First-principles data

| Compound | Theory | Remark | Reaction enthalpy at 298 K [kJ mol⁻¹] |
|---|---|---|---|
| gas-phase reaction Co(MeCp)(CO)2 + NH3 → Co(NH2)(CO)2 + MeCpH | r2SCAN-D4//PBE0-D3(BJ) | not checked against measurements; a ground state's spin is unsure | 212.6 |